Simulation summary

crystal	space group	functional	result
Sr3Pt7Ga2	R-3m, #166	r²SCAN	resistivity times mean free path along worst axis 29.1 ×10⁻¹⁶ Ω m²
Ta4NiAs	I422, #97	r²SCAN	resistivity times mean free path along worst axis 27.2 ×10⁻¹⁶ Ω m²
Pd3Cu2Au4	C2/m	r²SCAN	resistivity times mean free path along worst axis 16.3 ×10⁻¹⁶ Ω m²
Au3Zn [R1]	-	r²SCAN	resistivity times mean free path along worst axis 21.6 ×10⁻¹⁶ Ω m²
La2RuGa12	P4/nbm, #125	r²SCAN	resistivity times mean free path along worst axis 101 ×10⁻¹⁶ Ω m²
Sc3NbCo8	R3m, #160	r²SCAN	resistivity times mean free path along worst axis 17.7 ×10⁻¹⁶ Ω m²; spin polarisation of current 10 %
YSi	P21/m	r²SCAN	resistivity times mean free path along worst axis 146 ×10⁻¹⁶ Ω m²
LaPt2B	P6222, #180	r²SCAN	resistivity times mean free path along worst axis 36.0 ×10⁻¹⁶ Ω m²
Sc4Fe2In5	P2/m, #10	r²SCAN	resistivity times mean free path along worst axis 27.0 ×10⁻¹⁶ Ω m²; spin polarisation of current 20 %
Ca5PdPt2	I4/mcm, #140	r²SCAN	resistivity times mean free path along worst axis 42.4 ×10⁻¹⁶ Ω m²
Mg2Ag3Ga8	C2/m	r²SCAN	resistivity times mean free path along worst axis 20.8 ×10⁻¹⁶ Ω m²
Ca2RuN2	C2/m, #12	r²SCAN	resistivity times mean free path along worst axis 79.6 ×10⁻¹⁶ Ω m²